First-principles data

Formula  Space group  System  Theory  Remark  Lowest antisite pair formation energy [eV]
YPd  Pnma  -  r2SCAN  another defect is cheaper  2.97
Mn3In3TiSbO12  R3  elements: metals  r2SCAN+U  -  0.11
Co2Ni2Zn  I4/mmm  elements: metals  r2SCAN  -  0.36
MnCo2Sn3  Cmmm  -  r2SCAN  -  0.07
half-Heusler HfRuSb  -  elements: metals  r2SCAN  -  0.84
Ag2Hg2InV3O12  Cc  elements: metals  r2SCAN  -  0.17
Nb5Ge3  I4/mcm  elements: metals  r2SCAN  -  3.65
CsScTe4  P4/nbm  elements: metals  r2SCAN+rVV10  another defect is cheaper  2.76